Simulation summary

We ran HSE06 on sodium on the aluminum site (Na_Al) in AlN (charge +1, spin 3/2, about C3v symmetry, nucleus: Al with 4 N at 1.87 to 1.91 Å, 1.91 Å from the atom with the most spin, mean of 3 alike) (remark: the isotropic part lacks core polarization) and found that its ²⁷Al isotropic hyperfine coupling constant is -7.86 MHz and its axial part b of the aluminum-27 hyperfine interaction (A∥ = A_iso + 2b) is 0.40 MHz.